According to HSE06+D3(BJ), InGa5Se2S4 (space group Cm) has a theoretical widest gap near the Fermi level of 2.044 eV and a theoretical gap between filled and empty levels of 2.044 eV.
According to PBEsol+DMFT, MoWCl6Br2 (space group Imm2) has a largest lasting moment of a d shell in the paramagnet of 1.347 μB and a largest instantaneous moment of a d shell of 2.025 μB.
At the MACE-MPA-0 (machine-learned potential) level, neutral interstitial oxygen in TaSn2 (space group P3_112) (27-atom supercell, Ta-rich conditions) shows a formation energy of -1.83 eV.
At the r2SCAN level, a silver dopant on a palladium site in La2Pd2O5 (space group P4_2/m) (1 out of 8) shows a net spin moment of the cell of 1 μB and a largest spin moment on one atom of 0.339 μB.
At the r²SCAN+rVV10 level, a phosphorus dopant on a sulfur site (site 2 of 4) in Mo3SnS4Se4 (space group P3m1) (1 out of 12) shows a lattice constant a of 3.347 Å, a lattice constant c of 25.15 Å, a mean distance from the doped site to its 3 nearest neighbours of 2.446 Å and a change in volume per atom of -0.592 %.
At the BEEF-vdW level, the (10-10) surface of Ni2Zn2Ge (space group P-3m1) (13.6 Å film) shows a theoretical band gap of 0.00 eV.
At the HSE06 level, the (010) surface of TlNi3O6 (space group C2/m) (12.7 Å slab) shows a largest spin moment on one atom of 0.871 μB.
According to PET-MAD-S 1.6 (machine-learned potential), the (001) surface of Ti2NbPd8 (space group C2/m) (12.0 Å film) has a surface energy of 1.94 J/m².
According to r2SCAN, a neutral carbon vacancy (site 1 of 3) in ZrTi3C3N (space group R3m) (32-atom simulation cell) has a density of states within about 0.4 eV of the Fermi level of 0.243 states/eV per atom.
According to HISS, HfZr4C4N (space group I4/mmm) has a density of states within about 0.2 eV of the Fermi level of 0.110 states/eV per atom.
At the vdW-DF-cx level, Ti3Au3Zn3AlGa2 (space group P-1) (remark: doubtful: it includes the strain energy of another functional's geometry) shows a formation energy of -0.39 eV per atom.
According to PET-MAD-S 1.6 (machine-learned potential), a platinum dopant on a silicon site in FeSi2 (space group P4/mmm) (1 out of 16) has a substitution energy of -0.21 eV.